Calculated properties

With PBEsol, we obtain for a neutral titanium-on-cadmium antisite defect in CdMnTi2O6 [Pc] (40 atoms per supercell, pure elements as reference) (remark: not the ground state) an E_form of -2.90 eV.